Q: What does HSE06 give for Au3Ge5P6 in I-43m?
A: The calculated smallest valence-to-conduction band separation at the same k-point is 0.86 eV.

When SiC (3C, F-43m) is measured, the smallest direct gap is 6.0 eV (298 K). When SiC (6H, P63mc) is measured, the density is 3.21 g/cm³ (calculated from cell, X-ray).
Task: estimate the HSE06 result for SiC in P-3m1.
Answer: calculated smallest valence-to-conduction band separation at the same k-point 2.78 eV, D_calc 3.17 g/cc and energy above the convex hull of competing phases 129 meV/atom

Task: estimate the r2SCAN result for CaV2O6 in P-3.
Answer: calculated smallest valence-to-conduction band separation at the same k-point 3.00 eV

Task: estimate the HSE06 result for Cs4Cd2GeSiTe8 in Pca21.
Answer: calculated smallest valence-to-conduction band separation at the same k-point 1.95 eV

Task: estimate the HSE06 result for Mg2ZnAs2 in I41/acd.
Answer: calculated smallest valence-to-conduction band separation at the same k-point 1.58 eV

Task: estimate the HSEsol result for AgAuI2 in Ibam.
Answer: calculated smallest valence-to-conduction band separation at the same k-point 2.70 eV, calculated electronic band gap Eg with SOC included 2.51 eV, D_calc 6.42 g/cc and energy above the convex hull of competing phases 17 meV/atom

Task: estimate the HSEsol result for CaHfO2 in R3m.
Answer: calculated smallest valence-to-conduction band separation at the same k-point 1.87 eV, D_calc 8.61 g/cc and energy above the convex hull of competing phases 307 meV/atom

Task: estimate the HSE06 result for Zn2GeSiAs4 in Pc.
Answer: calculated smallest valence-to-conduction band separation at the same k-point 1.50 eV, calculated electronic band gap Eg with SOC included 1.26 eV, D_calc 4.96 g/cc and energy above the convex hull of competing phases 9 meV/atom